Computed values

## monoclinic hafnium(IV) oxide, indium atom occupying a hafnium lattice site paired with an interstitial hydrogen atom, q = +1, S = 1/2, approximately C1 symmetry
r2SCAN on HSE06 geometries results
net spin magnetization summed over all H sites: 0.00 electrons
net spin magnetization summed over all Hf sites: -0.03 electrons
net spin magnetization summed over all In sites: 0.00 electrons
net spin magnetization summed over all O sites: 1.03 electrons